| Compound | Symmetry | Functional | Density of states within about 0.2 eV of the Fermi level [states/eV per atom] |
|---|---|---|---|
| HgSbAs | #12 | HSE06+D3(BJ) | 0.290 |